- Ti2ZrMoSe8 in P2/m: r2SCAN+rVV10 (remark: doubtful) enthalpy of formation -1.14 eV atom⁻¹